Compound	Symmetry	Case	Method	Remark	Result
MgPt2In	I4/mmm	-	DFT (PBEsol)	-	density of states within about 0.2 eV of the Fermi level 0.238 states/eV per atom; mean Fermi velocity 10.30 10⁵ m/s; shear modulus (Hill average) 62.37 GPa; Young's modulus (Hill average) 165.3 GPa; elastic constant C11 219.0 GPa; elastic constant C12 111.2 GPa
Ca2CuO3	Immm	-	mBEEF	-	density of states within about 0.4 eV of the Fermi level 0.123 states/eV per atom
Sr2SbSnP	No. 2	-	TM	-	theoretical widest gap near the Fermi level 0.499 eV; theoretical gap between filled and empty levels 0.499 eV
RbI3	Pnma	(010) surface, 13.1 Å film	DFT-LDA	doubtful: it includes the strain energy of another functional's geometry	surface energy 0.11 J/m²
Fe11Si5	Pm-3m	-	HISS	-	density of states within about 0.4 eV of the Fermi level 0.277 states/eV per atom; spin polarisation near the Fermi level -22.67 %; largest spin moment on one atom 3.224 μB
MoTa3(101) surface	No. 129	9.4 Å thin film	DFT (PBEsol)	-	density of states within about 0.2 eV of the Fermi level 0.943 states/eV per atom
Sc5O2	P-1	Mo substituting for Sc (site 3 of 3), 1 in 20	DFT (PBEsol)	-	substitution energy 1.48 eV
TaRb2SCl5	No. 107	neutral vacancy on the chlorine sublattice (V_Cl) (5-fold site), 36 atoms/cell	hybrid DFT (HSE06)	doubtful	net spin moment of the cell 1 μB
WMoSSe3	P2/m	-	optB88-vdW	-	hole mass (harmonic mean over directions) 0.976 m_e
chromium	No. 223	substitutional ruthenium (Ru_Cr) (12-fold site), site fraction 1/32	r²SCAN+rVV10	-	density of states within about 0.4 eV of the Fermi level 0.800 states/eV per atom
CrV2Ti	No. 123	neutral vanadium-on-chromium antisite, 32 atoms per supercell, pure elements as reference	PET-OMat-S (machine-learned potential)	-	defect formation energy 0.20 eV
SnRhZr6	No. 200	neutral vacancy on the rhodium sublattice (V_Rh), 32 atoms/cell	SCAN+rVV10	-	density of states within about 0.4 eV of the Fermi level 1.071 states/eV per atom
MnSr2O3F(100) surface	No. 129	3.8 Å thin film	hybrid DFT (HSE06)	not the ground state	theoretical band gap 1.97 eV
ordered Ga0.375Al0.625P0.625Sb0.375	No. 25	silicon-for-aluminum substitution (Si_Al) (site 2 of 5), site fraction 1/10	DFT (PBEsol)	doubtful	substitution energy 1.23 eV
sodium calcium pyrophosphate	No. 2	germanium-for-phosphorus substitution (Ge_P) (site 2 of 2), site fraction 1/8	DFT (r2SCAN)	-	net spin moment of the cell 1 μB; largest spin moment on one atom 0.628 μB
Mo3Hf2Ge4(100) surface	No. 14	12.8 Å thin film	hybrid DFT (HSE06)	-	work function 4.52 eV
Pt3MnO8	No. 166	sheet, 1 monolayer	DFT-LDA	not the ground state	electron affinity 6.44 eV
niobium nitride	No. 189	molybdenum-for-niobium substitution (Mo_Nb) (3-fold site), site fraction 1/18	r²SCAN+SOC	-	density of states within about 0.4 eV of the Fermi level 0.195 states/eV per atom
AuPd2RhBa6	No. 146	-	r²SCAN+SOC	-	density of states within about 0.4 eV of the Fermi level 0.593 states/eV per atom
WAlLaO6	No. 149	titanium-for-lanthanum substitution (Ti_La), site fraction 1/6	DFT (PBEsol)	-	net spin moment of the cell 1 μB; largest spin moment on one atom 0.420 μB
RuTa2N3	No. 189	-	PET-OMAD-S (machine-learned potential)	-	volume 10.9 Å³ per atom
MoLuO4Cl(001) surface	No. 2	13.0 Å thin film	DFT (PBEsol)	-	surface energy 0.36 J/m²
Al2In3B3P8	No. 16	-	MGGAC	-	mean electron mass 0.29 electron masses
Bi2Sb4Se4Te5	P1	neutral Te vacancy (site 2 of 5), 30-atom cell	HSE06+D3(BJ)	-	theoretical widest gap near the Fermi level 0.277 eV; theoretical gap between filled and empty levels 0.277 eV
kononovite (MgNaSO4F)	-	neutral vacancy on the oxygen sublattice (V_O) (site 1 of 2), 32 atoms/cell	DFT (r2SCAN)	-	mean outward shift of the defect site's first shell of neighbours -0.020 Å; largest shift of a host atom 0.263 Å
MnK2Se2	No. 72	-	DFT-LDA	not the ground state	largest spin moment on one atom 4.418 μB
Ca4Zn2Al	R-3m	(0001) surface, 8.4 Å film	hybrid DFT (HSE06)	-	density of states within about 0.2 eV of the Fermi level 0.453 states/eV per atom
Cd6S5Se	No. 8	-	DFT (PBEsol)	-	hole mass (harmonic mean over directions) 0.294 m_e
In5NP3As	No. 160	-	DFT (r2SCAN)	-	energy of formation -0.20 eV per atom
Cu3MnSr2As4	No. 115	-	hybrid DFT (HSE06)	not the ground state	bulk modulus 72 GPa
titanium monosilicide(100) surface	No. 65	9.0 Å thin film	DFT (r2SCAN)	-	density of states within about 0.2 eV of the Fermi level 0.733 states/eV per atom
Al6Cu2RuW(010) surface	No. 38	6.4 Å thin film	SOGGA	doubtful	density of states within about 0.2 eV of the Fermi level 0.447 states/eV per atom